According to r²SCAN+rVV10, Mo(CO)6 adsorbed on amorphous SiO2 with 4.1 Si-CH3 per nm² (1.45 nm² cell) (remark: one patch of a glass that a learned potential made; the slab may have a lower form) has an adsorption-induced change in cell dipole moment, positive with the positive end outward of -0.16 e Å, a zero-point vibrational energy correction to E_ads of 0.02 eV and an entropy change on adsorption (harmonic approximation, 250 °C, 1 bar) of -169 J/(mol K).